Calculated properties

a single Ta adatom on bare C54-TiSi2(001), including any reaction with the surface; r2SCAN+rVV10 (remark: this method missed its lab check; may include a change of the surface itself; it reacts with the surface, and a lower structure may well be missing; the thin slab distorts; the surface is metastable, as it has a lower form); binding energy against the free atom (positive if bound): 9.39 eV